Computed values

Fm-3m SrO(100) on Cmce LaOS(110)
functional: r2SCAN+rVV10
work of interfacial separation: 0.817 J m-2
minimum distance across the interface d_min: 2.30 Å
interface dipole potential step ΔV: -0.439 eV

Fm-3m ScS(100) on Pm-3m TmIn3(110), fit 2
functional: r2SCAN+rVV10
work of interfacial separation: 1.20 J m-2
minimum distance across the interface d_min: 2.67 Å
CPD: -0.744 eV

orthorhombic Mg2SiO4 (100) with a hexagonal AlN (10-10) overlayer
functional: r2SCAN+rVV10 with HSE06 band edges
valence band lineup (AlN measured from Mg2SiO4): 1.93 eV
conduction band lineup (AlN measured from Mg2SiO4): 0.793 eV

Fm-3m Al(100) on R-3m B6O(10-11)
functional: r2SCAN+rVV10 with HSE06 band edges
remark: this method failed a lab check: a barrier's change between two metals on one substrate
Ec − EF at the interface: 0.865 eV
EF − Ev at the interface: 1.94 eV